Q: What does HSE06 on r2SCAN geometries give for a Ga atom (bonded to 4 O at 1.84 to 1.98 Å) in In-Ga-Zn oxide (amorphous, 1:2:1 metal atomic ratio) (defect-free, quenched sample 5) (remark: such values missed their lab check; a learned potential made the glass)?
A: The C_Q(⁷¹Ga) is 24.6 MHz.

Q: What does DFT (r2SCAN) give for a Ga atom (bonded to 4 O; 2.98 Å from the defect) at interstitial H (charge +1; as a hydroxyl; nearest metals Ga at 2.3 Å, Zn at 2.6 Å, Zn at 2.6 Å, Ga at 3.0 Å and Zn at 3.3 Å) in amorphous oxide of Ga and Zn in the atomic ratio 2:1 (remark: such values missed their lab check; a learned potential made the glass)?
A: The C_Q(⁷¹Ga) is 13.4 MHz and the quadrupolar asymmetry parameter η_Q is 0.47.

Task: estimate the DFT (r2SCAN) result for a Ga atom (bonded to 4 O at 1.81 to 1.86 Å) (the 3rd highest in coupling of 3 such) in amorphous oxide of In and Ga in the atomic ratio 3:1 (defect-free, quenched sample 7) (remark: such values missed their lab check; a learned potential made the glass).
Answer: C_Q(⁷¹Ga) -11.8 MHz and quadrupolar asymmetry parameter η_Q 0.41

Q: What does HSE06 on r2SCAN geometries give for a Ga atom (bonded to 5 O at 1.87 to 2.04 Å) in amorphous oxide of In and Ga in the atomic ratio 1:5 (defect-free, quenched sample 8) (remark: such values missed their lab check; a learned potential made the glass)?
A: The C_Q(⁷¹Ga) is 9.6 MHz.

Q: What does HSE06 on r2SCAN geometries give for a Ga atom (with a share of the trapped electrons; neighbours O at 1.84, 1.89 and 1.92 Å; nearest metal Ga at 2.38 Å; 2.28 Å from the defect) at interstitial H (charge -1; as a hydroxyl; nearest metals Ga at 2.3 Å, Ga at 2.4 Å, Ga at 2.6 Å, Ga at 2.7 Å and Zn at 3.1 Å) in amorphous oxide of Ga and Zn in the atomic ratio 5:1 (remark: such values missed their lab check; a learned potential made the glass; metals trap two of the electrons)?
A: The C_Q(⁷¹Ga) is -30.1 MHz and the quadrupolar asymmetry parameter η_Q is 0.51.

Q: What does HSE06 on r2SCAN geometries give for a Ga atom (with a share of the trapped electrons; neighbours O at 1.87, 1.91 and 1.91 Å; nearest metal Ga at 2.49 Å; 1.65 Å from the defect) at an O vacancy holding one H (charge -1; as H on metal; the missing O was bonded to 3 Ga; nearest metals Ga at 1.4 Å, Ga at 1.7 Å, Ga at 2.1 Å, Ga at 3.1 Å and Ga at 3.5 Å) in amorphous Ga2O3 (remark: such values missed their lab check; a learned potential made the glass; metals trap two of the electrons)?
A: The C_Q(⁷¹Ga) is -11.8 MHz and the quadrupolar asymmetry parameter η_Q is 0.32.

Q: What does HSE06 on r2SCAN geometries give for a Ga atom (bonded to 5 O at 1.95 to 2.02 Å) in amorphous oxide of Ga and Zn in the atomic ratio 1:1 (defect-free, quenched sample 5) (remark: such values missed their lab check; a learned potential made the glass)?
A: The C_Q(⁷¹Ga) is 17.2 MHz.

Q: What does DFT (r2SCAN) give for a Ga atom (bonded to 5 O at 1.84 to 2.05 Å) in amorphous In-Ga oxide (In:Ga = 1:2) (defect-free, quenched sample 5) (remark: such values missed their lab check; a learned potential made the glass)?
A: The C_Q(⁷¹Ga) is -14.9 MHz and the quadrupolar asymmetry parameter η_Q is 0.18.

Task: estimate the HSE06 on r2SCAN geometries result for a Ga atom (bonded to 4 O; 3.47 Å from the defect) at interstitial H (charge +1; as a hydroxyl; nearest metals Zn at 2.5 Å, Ga at 2.5 Å, Zn at 2.5 Å, In at 2.7 Å and In at 2.7 Å) in In-Ga-Zn oxide (amorphous, 2:1:2 metal atomic ratio) (remark: such values missed their lab check; a learned potential made the glass; includes a lasting rearrangement of the glass).
Answer: C_Q(⁷¹Ga) 30.4 MHz

Task: estimate the LAK on r2SCAN geometries result for a Ga atom (bonded to 4 O; 3.50 Å from the defect) at an O vacancy holding one H (charge -1; as H on metal; the missing O was bonded to 1 Ga and 3 Zn; nearest metals Ga at 1.8 Å, Zn at 1.9 Å, Zn at 2.5 Å, Zn at 2.9 Å and Zn at 3.3 Å) in In-Ga-Zn oxide (amorphous, 2:1:3 metal atomic ratio) (remark: such values missed their lab check; a learned potential made the glass; it may ionize in a larger cell; metals trap two of the electrons, and in HSE06 such forms are almost never as stable as charge +1; the sign means little, as η is near 1).
Answer: C_Q(⁷¹Ga) -5.6 MHz

Task: estimate the LAK on r2SCAN geometries result for a Ga atom (bonded to 4 O; 3.81 Å from the defect) at an O vacancy holding one H (charge -1; as H on metal; the missing O was bonded to 2 Ga and 1 Zn; nearest metals Ga at 1.6 Å, Zn at 1.7 Å, Ga at 1.9 Å, Ga at 2.9 Å and Zn at 3.4 Å) in amorphous In-Ga-Zn oxide (In:Ga:Zn = 1:3:2) (remark: such values missed their lab check; a learned potential made the glass; it may ionize in a larger cell; metals trap two of the electrons, and in HSE06 such forms are almost never as stable as charge +1).
Answer: C_Q(⁷¹Ga) -17.3 MHz

Task: estimate the LAK on r2SCAN geometries result for a Ga atom (bonded to 4 O; 3.62 Å from the defect) at an O vacancy (charge 0; the missing O was bonded to 1 In and 3 Zn; nearest metals Zn at 1.5 Å, Zn at 1.6 Å, Zn at 1.6 Å, In at 2.4 Å and Zn at 3.6 Å) in In-Ga-Zn oxide (amorphous, 1:1:4 metal atomic ratio) (remark: such values missed their lab check; a learned potential made the glass; the sign means little, as η is near 1).
Answer: C_Q(⁷¹Ga) 10.4 MHz

Q: What does LAK on r2SCAN geometries give for a Ga atom (bonded to 4 O; 3.43 Å from the defect) at interstitial H (charge -1; as H on metal; nearest metals Ga at 1.6 Å, In at 2.1 Å, Ga at 3.0 Å, Ga at 3.1 Å and Ga at 3.4 Å) in amorphous oxide of In and Ga in the atomic ratio 2:1 (remark: such values missed their lab check; a learned potential made the glass; usually not the lowest form at this charge)?
A: The C_Q(⁷¹Ga) is 23.7 MHz.

Q: What does DFT (r2SCAN) give for a Ga atom (bonded to 5 O; 3.91 Å from the defect) at an O vacancy holding two H (charge +2; as one H on metal and a hydroxyl; the missing O was bonded to 1 In, 1 Ga and 2 Zn; nearest metals Zn at 1.9 Å, Zn at 2.0 Å, Ga at 2.2 Å, In at 2.4 Å and Ga at 3.5 Å) in In-Ga-Zn oxide (amorphous, 1:4:1 metal atomic ratio) (remark: such values missed their lab check; a learned potential made the glass; the structure isn't a minimum in HSE06)?
A: The C_Q(⁷¹Ga) is 22.1 MHz and the quadrupolar asymmetry parameter η_Q is 0.65.

Task: estimate the HSE06 on r2SCAN geometries result for a Ga atom (bonded to 4 O; 3.33 Å from the defect) at interstitial H (charge -1; as H on metal; nearest metals Zn at 1.6 Å, Zn at 1.7 Å, Zn at 2.8 Å, Zn at 2.8 Å and Ga at 2.9 Å) in In-Ga-Zn oxide (amorphous, 1:3:6 metal atomic ratio) (remark: such values missed their lab check; a learned potential made the glass; usually not the lowest form at this charge; includes a lasting rearrangement of the glass).
Answer: C_Q(⁷¹Ga) 19.2 MHz

Task: estimate the HSE06 on r2SCAN geometries result for a Ga atom (bonded to 4 O at 1.78 to 1.89 Å) in amorphous oxide of Ga and Zn in the atomic ratio 1:2 (defect-free, quenched sample 5) (remark: such values missed their lab check; a learned potential made the glass).
Answer: C_Q(⁷¹Ga) 26.7 MHz

Q: What does LAK on r2SCAN geometries give for a Ga atom (neighbours O at 1.81, 1.83 and 1.88 Å; H at 1.56 Å; nearest metal Ga at 2.78 Å; 1.56 Å from the defect) at interstitial H (charge -1; as H on metal; nearest metals Ga at 1.6 Å, Ga at 2.3 Å, Ga at 2.5 Å, Ga at 2.7 Å and Ga at 3.0 Å) in In-Ga-Zn oxide (amorphous, 2:3:1 metal atomic ratio) (remark: such values missed their lab check; a learned potential made the glass; usually not the lowest form at this charge)?
A: The C_Q(⁷¹Ga) is -17.8 MHz and the quadrupolar asymmetry parameter η_Q is 0.56.

Task: estimate the DFT (r2SCAN) result for a Ga atom (bonded to 4 O; to 5 O without the defect; 3.43 Å from the defect) at interstitial H (charge -1; as a hydroxyl; nearest metals Ga at 2.4 Å, In at 2.8 Å, In at 3.0 Å, In at 3.2 Å and Ga at 3.2 Å) in In-Ga-Zn oxide (amorphous, 3:2:1 metal atomic ratio) (remark: such values missed their lab check; a learned potential made the glass; it may ionize in a larger cell; metals trap two of the electrons, and in HSE06 such forms are almost never as stable as charge +1; includes a lasting rearrangement of the glass).
Answer: C_Q(⁷¹Ga) 19.1 MHz and quadrupolar asymmetry parameter η_Q 0.85

Q: What does HSE06 on r2SCAN geometries give for a Ga atom (bonded to 4 O; to 5 O without the defect; 3.86 Å from the defect) at an O vacancy holding two H (charge 0; as two H on metals; the missing O was bonded to 2 In and 1 Ga; nearest metals In at 1.8 Å, Ga at 2.0 Å, In at 2.9 Å, Zn at 3.1 Å and In at 3.3 Å) in In-Ga-Zn oxide (amorphous, 3:1:1 metal atomic ratio) (remark: such values missed their lab check; a learned potential made the glass; includes a lasting rearrangement of the glass)?
A: The C_Q(⁷¹Ga) is -29.4 MHz.

Task: estimate the HSE06 on r2SCAN geometries result for a Ga atom (bonded to 4 O; 3.91 Å from the defect) at an O vacancy holding one H (charge -1; as H on metal; the missing O was bonded to 1 In, 2 Ga and 1 Zn; nearest metals Zn at 1.9 Å, Ga at 1.9 Å, In at 2.5 Å, Ga at 2.9 Å and Ga at 3.1 Å) in amorphous InGaZnO4 (a-InGaZnO4) (remark: such values missed their lab check; a learned potential made the glass; it may ionize in a larger cell; metals trap two of the electrons, and in HSE06 such forms are almost never as stable as charge +1; includes a lasting rearrangement of the glass).
Answer: C_Q(⁷¹Ga) 12.6 MHz

Task: estimate the LAK on r2SCAN geometries result for a Ga atom (bonded to 4 O; 2.71 Å from the defect) at interstitial H (charge -1; as H on metal; nearest metals Ga at 1.6 Å, In at 2.6 Å, Ga at 2.7 Å, Zn at 2.7 Å and Ga at 2.8 Å) in In-Ga-Zn oxide (amorphous, 2:1:1 metal atomic ratio) (remark: such values missed their lab check; a learned potential made the glass; usually not the lowest form at this charge).
Answer: C_Q(⁷¹Ga) 23.4 MHz